Computed values

compound; symmetry; theory; result
LiSc2Ga; #225; r2SCAN; "density 3.62 g/cm³; cohesive energy 3.49 eV/atom; states at Fermi level 0.66 per eV per atom"
KBi2O2Cl3; #63; r2SCAN; "density 5.44 g/cm³; energy above competing phases 43 meV/atom; cohesive energy 3.45 eV/atom"